DFT results

The reaction Sn-O + H2O → Sn-OH + H-O of one molecule with one Sn-O bond in amorphous-phase SnO2 (one bond selected for low ETS, r = 1.93 Å, CN(attacked Sn) = 5 O, CN(leaving O) = 2 Sn, θ(Sn–O–Sn) = 128°) was studied in PBE0-D3(BJ) on r²SCAN+rVV10 geometries (remark: a learned potential made the glass), where its computed Eg(Γ) before the molecule arrives equals 3.02 eV and its computed Eg(Γ) of the cell in the reactant complex equals 3.11 eV. Within RPBE//r²SCAN+rVV10, the reaction Si3H8(g) → SiH(SiH3)2* + H* (dissociative adsorption) at two top atoms that face each other across a trough (bare Si and bare Si) on otherwise H-terminated Si(110) (1.25 nm² supercell) (remark: r2SCAN+rVV10 missed its lab check on barriers; the saddle may be that of another motion) is found to have an energy barrier measured from the adsorbed state of 0.01 eV, a ΔETS with reactants at infinite separation as reference of 0.40 eV, an energy barrier of the reverse step of 2.10 eV and an effective energy barrier (largest climb from any state to any later state on the path) of 0.40 eV. the gas-phase dissociative ionization e⁻ + Y(OH)(OiPr)2 → Y(OiPr)2 + OH⁺ + 2 e⁻ was studied in B2GP-PLYP-D3(BJ)//ωB97X-D3(BJ) (remark: not checked against measurements), where its thermodynamic threshold energy at 0 K equals 18.14 eV. Within HSE06 hybrid DFT, a W-for-Hf substitution adjacent to a N-for-O substitution in ordered Hf0.5Zr0.5O2 (Pc, #7) (ordered phase of the alloy, minimum-energy defect configuration at each q) (remark: the supercell may bias an open shell's anisotropy; not checked against measurements) is found to have a ΔEf (q = 0) at a hydrostatic volume change ΔV/V0 = -1.5% of 30 meV, a ΔEf (q = 0) at a hydrostatic volume change ΔV/V0 = +1.5% of -42 meV, a strain-induced shift in formation energy under -2% in-plane biaxial strain on (001), charge state q = 0 of 39 meV, a strain-induced shift in formation energy under +2% in-plane biaxial strain on (001), charge state q = 0 of -122 meV, a ΔEf (q = 0) at -1% strain under uniaxial stress along [100] of 52 meV and a ΔEf (q = 0) at +1% strain under uniaxial stress along [100] of -62 meV.